crystal & space group & method & remark & result & expt. \\
\hline
Sr$_{3}$PtO$_{4}$ & Pmma, #51 & HSEsol & - & enthalpy of formation -2.36 eV per atom & - \\
TlIn7Ga16N24 & Pm & HSE06 & - & average volume per atom 12.6 Å³ per atom & - \\
La2CoTiO6 & P21/c & r2SCAN+U & - & calculated bandgap energy 2.97 eV & - \\
TlSc$_{23}$Se$_{24}$S$_{24}$ & P1, #1 & r2SCAN & - & average volume per atom 21.7 Å³ per atom & - \\
Cd(NH$_{3}$)$_{2}$F$_{2}$ & C2/m, #12 & r2SCAN+D4 & - & G 19 GPa; Young's modulus 52 GPa & - \\
Ti$_{2}$AlC MAX phase & - & r2SCAN & - & density 4.03 g/cc; formation energy ΔE$_{cp}$ relative to the most competing phases -13 meV/atom; atomisation energy per atom 5.94 eV per atom; density of states at the Fermi energy 0.31 per eV per atom & density 4.11 g/cm³ \\
ordered K$_{0.5}$Li$_{0.5}$ScTe$_{2}$ & R$\bar{3}$m, #166 & r2SCAN+rVV10 & - & enthalpy of formation -1.43 eV per atom & - \\
ordered Mg$_{0.5}$Zn$_{0.5}$As & P2$_{1}$/c, #14 & r2SCAN+rVV10 & - & enthalpy of formation -0.38 eV per atom & - \\
AcVO$_{4}$ & I4$_{1}$/a, #88 & r2SCAN & - & density 6.55 g/cc; formation energy ΔE$_{cp}$ relative to the most competing phases 27 meV/atom; atomisation energy per atom 6.53 eV per atom & - \\
Ni$_{16}$Pt$_{15}$AuGe$_{7}$Si$_{24}$B & P1, #1 & r2SCAN & - & G 78 GPa; Young's modulus 204 GPa & - \\
Na$_{2}$Ba$_{2}$(O$_{2}$)$_{3}$ & P2$_{1}$/c, #14 & r2SCAN & - & G 29 GPa; Young's modulus 76 GPa & - \\
HfB$_{2}$O$_{5}$ & C2/c, #15 & HSE06 & - & calculated minimum direct energy gap 6.59 eV & - \\
Y4Be3O9 & R3 & r2SCAN & - & total magnetic moment per atom 0.00 μB/atom & - \\
rhombohedral perovskite PrAlO$_{3}$ & - & HSE06 & 4f levels left out & calculated minimum direct energy gap 5.55 eV & - \\
LaRh2P2 & P4/nmm & r2SCAN & - & density 7.97 g/cc; formation energy ΔE$_{cp}$ relative to the most competing phases 2 meV/atom; atomisation energy per atom 5.55 eV per atom; density of states at the Fermi energy 0.50 per eV per atom & - \\
MgTiN$_{2}$ & Pmc2$_{1}$, #26 & r2SCAN & - & total magnetic moment per atom 0.00 μB/atom & - \\